Simulation summary

Task: estimate the DFT-LDA result for Ba2Sr2Li3AgAs4 in Imm2 (remark: doubtful: it includes the strain energy of another functional's geometry).
Answer: ΔH_mix relative to Ba₄Li₃AgAs₄ (Imm2) and Sr₄Li₃AgAs₄ (Imm2) 9.583 meV/atom